Computed values

## Cu2LaMg (Fm-3m)
PET-OMAD-S (machine-learned potential) results
remark: without LO-TO splitting
top zone-centre optical mode: 191 cm⁻¹

## HfMnNb2 (Immm)
LDA results
computed band gap E_g: 0.00 eV

## Al2Mo3TaTi4 (P4mm)
MACE-MPA-0 (machine-learned potential) results
elastic stiffness coefficient c44: 38.53 GPa
Poisson's ratio ν_H in the Hill approximation: 0.341
longitudinal sound velocity v_l (polycrystalline): 5.432 km/s
isotropic aggregate V_S: 2.667 km/s
Debye temperature (elastic): 351.1 K

## silver zinc phosphate (AgZnPO4) (I-4), +0.8% biaxial strain in the (001) plane
PBEsol+U results
ε(0): 7.1

## CHfNb (R3m)
LDA results
near-Fermi-level density of states (DOS, window half-width ≈ 0.2 eV): 0.665 states/eV per atom
average Fermi velocity: 3.800 10⁵ m/s

## SeTe5Zn6 (P3m1)
Stillinger-Weber (force field) results
incompressibility: 59 GPa

## WPtCd (P4/nmm), +3% biaxial strain in the (001) plane
r²SCAN results
lowest Γ-point phonon frequency excluding acoustic modes (imaginary reported as negative): -31.71 cm⁻¹

## BeO2Rb2 (I4/mmm)
SCAN results
V/N: 20.7 A^3/atom

## CaGa2O4 (Fd-3m)
r²SCAN results
crystal density: 4.890 g/cm^3
average nearest-neighbor distance ⟨d_NN⟩: 2.049 Å
cell length a: 8.713 Å
average bond length from Ca to its 4 closest atoms: 2.168 Å

## InS3Sb (Cmc21)
r2SCAN+D3(BJ) results
crystal density: 4.662 g/cm^3
average nearest-neighbor distance ⟨d_NN⟩: 2.583 Å
cell length a: 3.783 Å
length of lattice vector b: 19.02 Å
c lattice constant: 6.590 Å
average S-site bond length (first coordination sphere): 2.728 Å

## Sc2WN4 (Fddd)
r²SCAN results
V/N: 12.9 A^3/atom

## Co3PdNi8 (C2/m)
PBEsol+DMFT results
max. long-lived d moment (PM state): 1.406 μ_B
max. d-shell μ_inst: 1.804 μ_B
quasiparticle mass renormalization: 2.862

## AlNbO4 (F-43m)
G0W0+BSE results
binding energy of the first direct exciton: 2.928 eV
E_opt (first bright exciton): 5.261 eV
refractive index at λ = 589 nm from the Bethe–Salpeter equation: 1.548

## HfN4TaTi2 (Cmmm)
HSE results
computed band gap E_g: 0.00 eV

## BaIrF6 (R-3m), +0.75% biaxial strain in the (11-20) plane
LDA results
near-Fermi-level density of states (DOS, window half-width ≈ 0.2 eV): 0.963 states/eV per atom
spin polarization P close to the Fermi level: -92.29 %
largest atomic spin magnetic moment: 0.677 μ_B

## Co2HgPt8Zn (I4/mmm)
MACE-MPA-0 (machine-learned potential) results
G_H: 66.77 GPa
Young's modulus (Voigt–Reuss–Hill average): 181.4 GPa
elastic stiffness coefficient c11: 278.7 GPa
elastic stiffness coefficient c12: 187.8 GPa
elastic stiffness coefficient c13: 177.2 GPa
elastic stiffness coefficient c33: 284.4 GPa

## CNbW2 (Cmcm)
HSE12s results
computed band gap E_g: 0.00 eV

## AuInScZn (F-43m)
LDA results
computed band gap E_g: 0.00 eV

## As2PbZn (I-42d)
r²SCAN results
V/N: 26.7 A^3/atom

## NaAgF2 (R-3m)
r²SCAN results
computed smallest direct gap: 3.599 eV

## GePd2Y2 (Immm)
LDA results
near-Fermi-level density of states (DOS, window half-width ≈ 0.2 eV): 0.649 states/eV per atom

## TaMo3 (P4/nmm)
GGA-PBEsol results
basal-plane resistivity due to electron-phonon scattering at 300 K: 4.458 micro-ohm cm
phonon contribution to the c-axis resistivity at 300 K: 5.314 micro-ohm cm
EPC constant λ: 0.215
electron mean free path at 300 K: 21.65 nm

## CdSeSnTe (P4mm)
MS1 results
V/N: 27.9 A^3/atom

## CdSnSiO5 (C2/c), -2.4% uniaxial strain along [001]
r²SCAN results
mean lateral strain ε_lat: 0.295 %